Simulation summary

| Crystal | Space group | Functional | Remark | Result |
|---|---|---|---|---|
| PuRuB4 | Pbam | DFT (r2SCAN) | - | C44 190 GPa; C55 206 GPa; C66 214 GPa |
| MgNpCl6 | R-3 | r2SCAN+rVV10 shifted to the HSE06 gap | - | optical absorption edge at 1 μm⁻¹ (direct transitions only) 3.43 eV; calculated absorption onset relative to the band gap 0.07 eV; optical absorption edge at 10 μm⁻¹ (direct transitions only) 4.45 eV; absorption coefficient at 589 nm from direct transitions 0.00 per μm; ideal PCE at 0.5 μm absorber thickness (direct transitions only) 1.2 % |
| SrGa2Bi | P21/m | r2SCAN+rVV10 | - | atomic volume 26.5 Å^3/atom |
| Co2MnGa | P4/mmm | DFT (r2SCAN) | - | Co 3d partial density of states at the Fermi level per eV per Co atom 0.82; Mn 3d partial density of states at the Fermi level per eV per Mn atom 0.53; Ga 4s partial density of states at the Fermi level per eV per Ga atom 0.042; Ga 4p partial density of states at the Fermi level per eV per Ga atom 0.16 |
| Nb14WFe | P4/mmm | DFT (r2SCAN) | - | Nb 4d partial density of states at the Fermi level per eV per Nb atom 0.94; W 5d partial density of states at the Fermi level per eV per W atom 0.74; Fe 3d partial density of states at the Fermi level per eV per Fe atom 1.10 |
| Gd2Co3Zn14 | R-3m | DFT (r2SCAN) | - | d(log moment)/d(log volume) 0.34; B 101 GPa |
| La2Ni4AgSb3 | P-4m2 | DFT (r2SCAN) | - | imaginary dielectric function ε2 (interband only) at 0.5 eV 71; imaginary dielectric function ε2 (interband only) at 0.75 eV 31; imaginary dielectric function ε2 (interband only) at 1 eV 24; imaginary dielectric function ε2 (interband only) at 1.25 eV 19; imaginary dielectric function ε2 (interband only) at 1.5 eV 16; imaginary dielectric function ε2 (interband only) at 2 eV 15 |
| Y6CTe3S2 | C2/m | DFT (r2SCAN) | metallic, and in good metals electrons carry most of the heat | ratio of bulk to shear moduli (K/G) 1.55; longitudinal sound velocity 5.12 km/s; shear-wave speed cs 3.02 km/s; vm 3.34 km/s; Debye temp. 344 K; minimum phonon thermal conductivity 0.74 W/(m K) |
| YV6Sn6 | P6/mmm | DFT (r2SCAN) | - | Y 4d partial density of states at the Fermi level per eV per Y atom 0.15; V 3d partial density of states at the Fermi level per eV per V atom 0.52; Sn 5s partial density of states at the Fermi level per eV per Sn atom 0.009; Sn 5p partial density of states at the Fermi level per eV per Sn atom 0.088 |
| Y6MoO12 | R-3 | DFT (r2SCAN) | - | C11 245 GPa; C12 123 GPa; C13 97.1 GPa; C33 270 GPa; C44 77.8 GPa; C14 -7.4 GPa |
| Ca3Au2 | R-3 | DFT (r2SCAN) | - | calculated Eg (with SOC) 0.00 eV |
| BaTe2O6 | Cmcm | DFT (r2SCAN) | - | formation energy -1.68 eV atom⁻¹ |
| Nb2Au | I4/mmm | DFT (r2SCAN) | - | niobium 4d occupation number per atom 4.3; EF-referenced center of mass of the occupied Nb 4d partial DOS -1.93 eV; gold 5d occupation number per atom 9.5; EF-referenced center of mass of the occupied Au 5d partial DOS -5.34 eV |
| VSbS3 | Pnma | r2SCAN+rVV10 | - | V magnetic moment 1.69 Bohr magnetons |
| MnGe13Si17P | Pm | r2SCAN shifted to the HSE06 gap | - | zero-frequency electronic refractive index 3.72; electronic part of the relative permittivity (εel) 13.9; n at 589 nm 4.22; long-wavelength refractive-index anisotropy 0.218; birefringence Δn at 589 nm 0.174; optical absorption edge at 1 μm⁻¹ (direct transitions only) 0.92 eV |
| uranyl metaborate | C2/c | r2SCAN+rVV10 shifted to the HSE06 gap | - | refractive index na at 589 nm 1.74; refractive index along the b axis at 589 nm 1.78; refractive index at 589 nm normal to the ab plane 1.84 |